At the PBE0-D3(BJ)/SMD//B3LYP-D4 level, HF2⁻-driven scission of the Ge–O bond of Ge(GeH3)(OH)2–OGeH3, a cluster model of native germanium oxide, in aqueous solution (3 additional explicit H₂O, etchant at 1 mol L⁻¹, associative reaction path) (remark: this method missed its lab check; the change with temperature is unreliable) shows a log10 of the Eyring rate constant per bond (s⁻¹) at 80 °C and 1 M etchant of 3.9. According to DLPNO-CCSD(T)/CBS//B3LYP-D4 plus ωB97M-V/SMD solvation, the aqueous cleavage of the Si-P bond of SiH2(OH)-PH2 (a cluster model of phosphorus-doped silicon) by F⁻ with NH4⁺ (microsolvated by 3 additional H2O, c(preassociated etchant) = 1 mol/L, associative path) (remark: this method missed its lab check; the change with temperature is unreliable) has a log10(k_Eyring/s⁻¹) per bond at 80 °C with 1 mol/L pre-associated etchant of 4.7. At the LC-ωPBE-D3(BJ)/SMD//B3LYP-D4 level, aqueous H2O2 oxidation, with HCl participating, of the Ge–Si bond in a cluster mimicking SiGe (GeH(SiH3)(OH)-SiH3) (nonconcerted oxidation, 3 additional explicit H₂O, 1 M preformed etchant complex) (remark: this method missed its lab check; the change with temperature is unreliable; ωB97M-V's barriers for Ge and SiGe are far above those from measured etch rates) shows a log10(k_Eyring/s⁻¹) per bond at 80 °C with 1 mol/L pre-associated etchant of -5.8. At the LC-ωPBE-D3(BJ)/SMD//B3LYP-D4 level, Sc–O bond scission in Sc(OH)2(H2O)-OSc(OH)2(H2O), a molecular model of Sc2O3, via acidic hydrolysis with H3O⁺ in water (reactants plus 3 explicit H2O, etchant conc. 1 M, hydrolysis route) (remark: this method missed its lab check; the change with temperature is unreliable; the metal has fewer neighbors than in many solids, so may react far more easily than its film; the metal may hold too few waters; ωB97M-V's barriers on metals are below measured ones; forms with a further bridge, which can be much lower, were left out) shows a log10 of the Eyring rate constant per bond (s⁻¹) at 80 °C and 1 M etchant of 5.9 and a log10 of the Eyring rate constant per bond (s⁻¹) at 160 °C and 1 M etchant of 7.0. According to r²SCAN-D4/SMD//B3LYP-D4, the wet-etch step in which aqueous H2O2 breaks the Si-O bond of the SiO2 cluster model SiF3-OSiH3 while keeping its own O-O bond (3 additional explicit H₂O, etchant at 1 mol L⁻¹, associative reaction path) (remark: this method missed its lab check; the change with temperature is unreliable) has a log10 of the Eyring rate constant per bond (s⁻¹) at 80 °C and 1 M etchant of 3.8. According to ωB97M-V/C-PCM//B3LYP-D4, water-induced Ge–Si bond scission in aqueous GeH2(SiH3)-SiH3 (a molecular model of SiGe) (direct mechanism in pure water, no adduct, 4 extra explicit H2O) (remark: this method missed its lab check; the change with temperature is unreliable; a structure keeps a stray imaginary mode; ωB97M-V's barriers for Ge and SiGe are far above those from measured etch rates) has a log₁₀(k_TST/s⁻¹) per bond (pure H₂O, 80 °C) of -20.3 and a log₁₀(k_TST/s⁻¹) per bond (pure H₂O, 160 °C) of -15.5. According to ωB97M-V/C-PCM//B3LYP-D4, the aqueous oxidation of the Si-Si bond of SiH-Si at a corner of a ten-atom cage cut from silicon and capped with H, as on a (111) face (a cluster model of silicon) by H2O2 with HCl (3 further explicit waters, etchant at 1 mol/L, its parts already together, one-step oxidation) (remark: this method missed its lab check; the change with temperature is unreliable) has a log10(k_Eyring/s⁻¹) per bond at 80 °C with 1 mol/L pre-associated etchant of -9.6. At the LC-ωPBE-D3(BJ)/SMD//B3LYP-D4 level, the aqueous oxidation of the Si-As bond of SiH2(OH)-AsH2 (a cluster model of arsenic-doped silicon) by H2O2 with F⁻ (nonconcerted oxidation, 3 additional explicit H₂O, 1 M preformed etchant complex) (remark: this method missed its lab check; the change with temperature is unreliable) shows a log10(k_Eyring/s⁻¹) per bond at 80 °C with 1 mol/L pre-associated etchant of -3.3. At the ωB97M-V/C-PCM//B3LYP-D4 level, Ti–O bond cleavage in Ti(OH)3-OTi(OH)3 (a cluster model of TiO2) by NH3 in aqueous solution (explicit solvation by 3 further H2O, 1 mol dm⁻³ etchant, mechanism in which the metal first coordinates the new ligand) (remark: this method missed its lab check; the change with temperature is unreliable; B3LYP-D4 and ωB97M-V disagree, so the saddle may be misplaced; the metal has fewer neighbors than in many solids, so may react far more easily than its film; the metal may hold too few waters; ωB97M-V's barriers on metals are below measured ones; forms with a further bridge, which can be much lower, were left out) shows a log10 of the Eyring rate constant per bond (s⁻¹) at 80 °C and 1 M etchant of 6.6. According to ωB97M-V/C-PCM//B3LYP-D4, H3PO4-mediated Si–O bond scission in aqueous Si(OH)3-OGa(OH)2(H2O) (a molecular model of gallium silicate) (3 additional explicit H₂O, etchant at 1 mol L⁻¹, associative reaction path) (remark: this method missed its lab check; the metal has fewer neighbors than in many solids, so may react far more easily than its film; the metal may hold too few waters; forms with a further bridge, which can be much lower, were left out) has a log10 of the Eyring rate constant per bond (s⁻¹) at 25 °C and 1 M etchant of 0.6. According to r²SCAN-D4/SMD//B3LYP-D4, HF-driven Si-O bond rupture in SiF-O at a corner of the triangular prism Si6O9, along the edge between its two triangles, with H on the other corners, in water (cluster model of SiO2) (3 additional explicit H₂O, etchant at 1 mol L⁻¹, associative reaction path) (remark: this method missed its lab check; the change with temperature is unreliable) has a log10 of the Eyring rate constant per bond (s⁻¹) at 80 °C and 1 M etchant of 4.6. At the LC-ωPBE-D3(BJ)/SMD//B3LYP-D4 level, the Si-C bond scission of SiF3-C2H5 by water in aqueous solution (cluster model of an as-made or plasma-exposed low-k film) (associative mechanism, in pure water, 3 extra water molecules treated explicitly) (remark: this method missed its lab check; the change with temperature is unreliable) shows a log₁₀(k_TST/s⁻¹) per bond (pure H₂O, 80 °C) of -10.0 and a log₁₀(k_TST/s⁻¹) per bond (pure H₂O, 160 °C) of -7.3. According to ωB97M-V/C-PCM//B3LYP-D4, the aqueous oxidation of the Si-Si bond of SiH2(OH)-SiH3 (a cluster model of silicon) by H2SO5 (3 further explicit waters, etchant at 1 mol/L, its parts already together, multistep oxidation) (remark: this method missed its lab check; the change with temperature is unreliable) has a log10(k_Eyring/s⁻¹) per bond at 80 °C with 1 mol/L pre-associated etchant of -2.9 and a log10(k_Eyring/s⁻¹) per bond at 130 °C with 1 mol/L pre-associated etchant of -2.0. According to r²SCAN-D4/SMD//B3LYP-D4, the aqueous-phase reaction of H2O2 with the hafnium silicate model cluster Hf(OSiH3)2(OH)–OSiH3 that breaks the Hf–O bond but preserves the O–O bond (explicit solvation by 3 further H2O, 1 mol dm⁻³ etchant, mechanism in which the metal first coordinates the new ligand) (remark: this method missed its lab check; the change with temperature is unreliable; the metal has fewer neighbors than in many solids, so may react far more easily than its film; the metal may hold too few waters; ωB97M-V's barriers on metals are below measured ones; forms with a further bridge, which can be much lower, were left out) has a log10 of the Eyring rate constant per bond (s⁻¹) at 80 °C and 1 M etchant of 5.4. At the ωB97M-V/C-PCM//B3LYP-D4 level, the aqueous-phase reaction of OH⁻ with SiH2(SiH3)-SiH3 (Si cluster model) that breaks the Si-Si bond (2 additional explicit H₂O, etchant at 1 mol L⁻¹, associative reaction path) (remark: this method missed its lab check; the change with temperature is unreliable) shows a log10 of the Eyring rate constant per bond (s⁻¹) at 80 °C and 1 M etchant of 6.1. According to PBE0-D3(BJ)/SMD//B3LYP-D4, the aqueous peroxyacetic-acid/HF oxidation of the Si-Ge bond in Si(OH)3-GeH3 (a SiGe cluster model) (nonconcerted oxidation, 3 additional explicit H₂O, 1 M preformed etchant complex) (remark: this method missed its lab check; the change with temperature is unreliable; ωB97M-V's barriers for Ge and SiGe are far above those from measured etch rates) has a log10(k_Eyring/s⁻¹) per bond at 80 °C with 1 mol/L pre-associated etchant of 0.3. According to LC-ωPBE-D3(BJ)/SMD//B3LYP-D4, the aqueous GaCl2(H2O)-NHGa(OH)2(H2O) + OH⁻ reaction (Ga–N cleavage, GaN cluster model) (reactants plus 3 explicit H2O, etchant conc. 1 M, hydrolysis route) (remark: this method missed its lab check; the change with temperature is unreliable; the metal has fewer neighbors than in many solids, so may react far more easily than its film; the metal may hold too few waters; ωB97M-V's barriers on metals are below measured ones; forms with a further bridge, which can be much lower, were left out) has a log10 of the Eyring rate constant per bond (s⁻¹) at 80 °C and 1 M etchant of 3.2. According to r²SCAN-D4/SMD//B3LYP-D4, the aqueous oxidation of the Ge-Ge bond of Ge(OH)3-GeH3 (a cluster model of germanium) by ClO⁻ (3 further explicit waters, etchant at 1 mol/L, one-step oxidation) (remark: this method missed its lab check; the change with temperature is unreliable; only the oxidant's O transfer was searched, and its Cl transfer may be much faster; ωB97M-V's barriers for Ge and SiGe are far above those from measured etch rates) has a log10 of the Eyring rate constant per bond (s⁻¹) at 80 °C and 1 M etchant of 5.7. According to LC-ωPBE-D3(BJ)/SMD//B3LYP-D4, Mo–O bond cleavage in MoO2(OH)-OMoO2OH (a cluster model of MoO3) by HF in aqueous solution (explicit solvation by 3 further H2O, 1 mol dm⁻³ etchant, mechanism in which the metal first coordinates the new ligand) (remark: this method missed its lab check; the change with temperature is unreliable; the metal has fewer neighbors than in many solids, so may react far more easily than its film; the metal may hold too few waters; ωB97M-V's barriers on metals are below measured ones; forms with a further bridge, which can be much lower, were left out) has a log10 of the Eyring rate constant per bond (s⁻¹) at 80 °C and 1 M etchant of 6.2. At the ωB97M-V/C-PCM//B3LYP-D4 level, the cluster-model (Si10, H-capped, (100)-like) edge Si(OH)2-Si bond under oxidation by H2O2 with HF in aqueous solution (nonconcerted oxidation, 3 additional explicit H₂O, 1 M preformed etchant complex) (remark: this method missed its lab check; the change with temperature is unreliable) shows a log10(k_Eyring/s⁻¹) per bond at 80 °C with 1 mol/L pre-associated etchant of -2.2. According to r²SCAN-D4/SMD//B3LYP-D4, the aqueous cleavage of the Si-N bond of SiF3-N(SiH3)2 (a cluster model of silicon nitride) by H3PO4 (1 further explicit water, etchant at 1 mol/L, associative path) (remark: this method missed its lab check; the change with temperature is unreliable; ωB97M-V's Si-N barriers are far below those from measured etch rates) has a log10 of the Eyring rate constant per bond (s⁻¹) at 80 °C and 1 M etchant of 6.4 and a log10 of the Eyring rate constant per bond (s⁻¹) at 160 °C and 1 M etchant of 5.6. At the r²SCAN-D4/SMD//B3LYP-D4 level, the oxidative attack of Br2 on the Si–Si bond of Si(SiH3)(OH)2–SiH3 (a cluster representing silicon) in water (single-step oxidation in 1 M etchant, 3 extra water molecules treated explicitly) (remark: this method missed its lab check; the change with temperature is unreliable) shows a log10 of the Eyring rate constant per bond (s⁻¹) at 80 °C and 1 M etchant of 6.3. According to DLPNO-CCSD(T)/CBS//B3LYP-D4 plus ωB97M-V/SMD solvation, the aqueous cleavage of the Ge-Si bond of GeH2F-SiH3 (a cluster model of SiGe) by water (3 further explicit waters, in pure water, direct path with no adduct) (remark: this method missed its lab check; the change with temperature is unreliable; ωB97M-V's barriers for Ge and SiGe are far above those from measured etch rates) has a log₁₀(k_TST/s⁻¹) per bond (pure H₂O, 80 °C) of -15.4 and a log₁₀(k_TST/s⁻¹) per bond (pure H₂O, 160 °C) of -11.5. According to LC-ωPBE-D3(BJ)/SMD//B3LYP-D4, Si(OH)3–CH3 + OH⁻(aq) (Si–C cleavage, low-k SiCOH cluster model) (2 additional explicit H₂O, etchant at 1 mol L⁻¹, associative reaction path) (remark: this method missed its lab check; the change with temperature is unreliable; B3LYP-D4 and ωB97M-V disagree, so the saddle may be misplaced) has a log10 of the Eyring rate constant per bond (s⁻¹) at 80 °C and 1 M etchant of -7.8.